Formula  Symmetry  System  Functional  Surface energy γ [J m-2]
monoclinic In₃₁OsTe₁₆S₃₂  Cm, #8  (11-1) surface plane  r²SCAN+rVV10  0.47
hexagonal ZrMn₆Ge₆  P6/mmm, #191  (10-11) surface plane  RPBE  1.36
orthorhombic Y₂SnSb  Cmcm, #63  (010) surface plane  r²SCAN+rVV10  0.80
half-Heusler LiMgSb  -  (211) surface plane  r²SCAN+rVV10  0.81
TaMn  Pm-3m  (111) surface, no spin  DFT-r2SCAN  3.74
RbYMnWO6  P21  (001) surface  r²SCAN+U+rVV10  0.57
orthorhombic In₅As₃Se₃  Pmm2, #25  (100) surface plane  r²SCAN+rVV10  0.60
tetragonal V₅Ge₃  I4/mcm, #140  (411) surface plane  DFT-r2SCAN  2.01